Relaxed structures from a DFT study of P substituting for Si at the Σ9 (221)[1-10] symmetric tilt grain boundary in fluorite CoSi2

They can include metastable forms and reference structures, such as a clean host or a free molecule. Learned potentials proposed many of the starting structures, and made any amorphous part.

A bicrystal and its third vector (Co84PSi167), relaxed in r2SCAN:
252
Lattice="11.276 0 0.0014 0 11.276 0.0136 0.0031 0.0301 24.9879" pbc="T T T"
Si 0.948 6.169 0.238
Si 4.712 6.169 0.238
Si 8.468 6.167 0.239
Co 2.829 4.996 0.59
Co 6.588 4.993 0.595
Co 10.347 4.993 0.595
Si 0.95 3.659 0.812
Si 4.707 3.659 0.812
Si 8.467 3.659 0.816
Si 2.828 9.247 1.075
Si 6.587 9.246 1.075
Si 10.345 9.246 1.075
Co 0.949 8.099 1.358
Co 4.708 8.099 1.358
Co 8.466 8.098 1.358
Si 2.829 6.863 1.877
Si 6.587 6.862 1.879
Si 10.346 6.862 1.879
Si 0.951 1.268 1.995
Si 4.709 1.268 1.995
Si 8.468 1.269 1.996
Co 2.83 0.003 2.108
Co 6.589 0.004 2.105
Co 10.347 0.004 2.105
Si 2.829 4.386 2.741
Si 6.588 4.385 2.745
Si 10.346 4.385 2.745
Si 0.95 9.986 2.721
Si 4.709 9.986 2.721
Si 8.467 9.985 2.719
Co 0.951 3.14 3.108
Co 4.708 3.14 3.108
Co 8.467 3.139 3.113
Si 2.83 1.874 3.579
Si 6.588 1.874 3.578
Si 10.348 1.874 3.578
Si 0.95 7.499 3.617
Si 4.709 7.499 3.617
Si 8.467 7.498 3.617
Co 2.829 6.265 4.073
Co 6.588 6.264 4.076
Co 10.347 6.264 4.076
Si 2.829 10.662 4.415
Si 6.588 10.663 4.413
Si 10.347 10.663 4.413
Si 0.95 5.002 4.508
Si 4.708 5.002 4.508
Si 8.467 5.001 4.512
Co 0.949 9.414 4.887
Co 4.71 9.414 4.887
Co 8.467 9.414 4.885
Si 0.95 2.523 5.354
Si 4.709 2.523 5.354
Si 8.467 2.523 5.359
Si 2.829 8.151 5.387
Si 6.589 8.151 5.388
Si 10.346 8.151 5.388
Co 2.829 1.259 5.768
Co 6.587 1.259 5.767
Co 10.348 1.259 5.767
Si 0.95 11.281 6.24
Si 4.709 11.281 6.24
Si 8.467 11.282 6.236
Si 2.829 5.628 6.266
Si 6.588 5.624 6.269
Si 10.347 5.624 6.268
Co 0.952 4.37 6.731
Co 4.707 4.37 6.731
Co 8.467 4.369 6.739
Si 0.948 8.761 7.1
Si 4.711 8.76 7.1
Si 8.468 8.76 7.098
Si 2.83 3.106 7.15
Si 6.587 3.106 7.15
Si 10.349 3.106 7.15
Co 2.83 7.5 7.598
Co 6.592 7.495 7.601
Co 10.344 7.495 7.601
Si 2.83 0.636 7.992
Si 6.587 0.633 7.99
Si 10.348 0.633 7.99
Si 0.95 6.248 8.073
Si 4.71 6.248 8.073
Si 8.468 6.242 8.083
Co 0.951 10.651 8.42
Co 4.708 10.651 8.42
Co 8.468 10.651 8.414
Si 0.952 3.754 8.921
Si 4.708 3.754 8.921
Si 8.468 3.75 8.931
Si 2.83 9.415 8.856
Si 6.593 9.412 8.861
Si 10.342 9.412 8.861
Co 2.83 2.486 9.409
Co 6.58 2.483 9.403
Co 10.356 2.483 9.403
Si 0.954 1.238 9.784
Si 4.705 1.238 9.784
Si 8.468 1.246 9.755
Si 2.83 6.924 9.762
Si 6.591 6.917 9.765
Si 10.345 6.917 9.765
Co 0.948 5.631 10.378
Co 4.711 5.631 10.378
Co 8.468 5.622 10.406
Si 2.83 4.374 10.498
Si 6.584 4.356 10.513
Si 10.352 4.356 10.513
Si 0.933 10.035 10.591
Si 4.727 10.035 10.591
Si 8.468 10.049 10.607
Co 2.83 8.827 11.11
Co 6.59 8.812 11.111
Co 10.345 8.812 11.111
Si 0.953 7.667 11.399
Si 4.707 7.667 11.399
Si 8.468 7.671 11.402
Si 6.561 1.939 11.689
Si 10.375 1.939 11.689
Si 2.83 1.99 11.694
Co 1.005 0.58 11.948
Co 4.654 0.58 11.948
Co 8.468 0.634 11.905
P 2.83 10.671 12.235
Si 6.595 10.726 12.259
Si 10.341 10.726 12.259
Si 2.829 5.131 12.723
Si 6.6 5.149 12.726
Si 10.333 5.149 12.726
Co 0.946 6.299 13.076
Co 4.711 6.299 13.076
Co 8.467 6.326 13.095
Si 2.829 7.622 13.291
Si 6.58 7.658 13.3
Si 10.354 7.658 13.3
Si 8.467 2.061 13.548
Si 0.942 2.048 13.57
Si 4.716 2.048 13.57
Co 2.829 3.194 13.829
Co 6.59 3.208 13.824
Co 10.344 3.208 13.824
Si 0.951 4.438 14.36
Si 4.708 4.438 14.36
Si 8.467 4.447 14.365
Si 2.829 10.146 14.448
Si 6.584 10.078 14.513
Si 10.35 10.078 14.513
Co 8.467 0.052 14.604
Co 0.917 0.082 14.691
Co 4.741 0.083 14.692
Si 2.829 1.328 15.232
Si 6.605 1.353 15.231
Si 10.329 1.353 15.231
Si 0.952 6.945 15.215
Si 4.706 6.945 15.215
Si 8.467 6.942 15.236
Co 2.829 8.223 15.536
Co 6.584 8.183 15.596
Co 10.35 8.183 15.596
Si 2.829 3.823 16.096
Si 6.586 3.828 16.095
Si 10.348 3.828 16.095
Si 8.467 9.449 16.071
Si 0.954 9.455 16.072
Si 4.704 9.455 16.072
Co 0.955 5.065 16.549
Co 4.703 5.065 16.549
Co 8.467 5.059 16.559
Si 0.945 0.686 16.947
Si 4.713 0.686 16.947
Si 8.467 0.673 16.921
Si 2.829 6.343 16.969
Si 6.586 6.322 16.993
Si 10.348 6.322 16.993
Co 2.829 1.934 17.397
Co 6.597 1.936 17.394
Co 10.337 1.936 17.394
Si 2.829 8.814 17.821
Si 6.585 8.807 17.844
Si 10.348 8.807 17.844
Si 0.946 3.191 17.885
Si 4.711 3.191 17.885
Si 8.467 3.195 17.896
Co 0.95 10.067 18.266
Co 4.708 10.067 18.267
Co 8.467 10.069 18.259
Si 2.829 0.05 18.704
Si 6.588 0.054 18.706
Si 10.345 0.054 18.706
Si 0.951 5.699 18.747
Si 4.707 5.699 18.747
Si 8.467 5.698 18.754
Co 2.829 6.96 19.199
Co 6.587 6.953 19.216
Co 10.347 6.953 19.216
Si 2.829 2.581 19.605
Si 6.589 2.578 19.605
Si 10.345 2.578 19.605
Si 0.949 8.217 19.63
Si 4.708 8.217 19.63
Si 8.467 8.218 19.628
Co 0.948 3.839 20.101
Co 4.709 3.839 20.101
Co 8.467 3.84 20.11
Si 0.949 10.702 20.485
Si 4.708 10.702 20.485
Si 8.467 10.701 20.48
Si 2.829 5.089 20.563
Si 6.587 5.087 20.575
Si 10.346 5.087 20.575
Co 2.829 0.691 20.911
Co 6.588 0.689 20.914
Co 10.346 0.689 20.913
Si 0.949 1.924 21.37
Si 4.709 1.924 21.37
Si 8.467 1.923 21.374
Si 2.829 7.572 21.397
Si 6.586 7.571 21.406
Si 10.347 7.571 21.406
Co 0.951 8.836 21.876
Co 4.707 8.836 21.876
Co 8.467 8.836 21.875
Si 2.829 10.085 22.241
Si 6.587 10.084 22.241
Si 10.347 10.084 22.241
Si 0.949 4.409 22.266
Si 4.709 4.409 22.266
Si 8.467 4.409 22.272
Co 2.828 5.703 22.872
Co 6.587 5.704 22.885
Co 10.346 5.704 22.885
Si 0.951 6.966 22.989
Si 4.706 6.966 22.989
Si 8.466 6.967 22.991
Si 2.829 1.285 23.108
Si 6.588 1.284 23.11
Si 10.346 1.284 23.11
Co 0.95 2.522 23.628
Co 4.709 2.522 23.629
Co 8.468 2.521 23.634
Si 2.829 3.671 23.908
Si 6.588 3.669 23.913
Si 10.347 3.669 23.913
Si 0.951 9.355 24.173
Si 4.708 9.355 24.173
Si 8.467 9.356 24.173
Co 2.829 10.692 24.393
Co 6.587 10.689 24.392
Co 10.346 10.689 24.392
Si 0.948 0.59 24.746
Si 4.708 0.59 24.746
Si 8.466 0.587 24.749
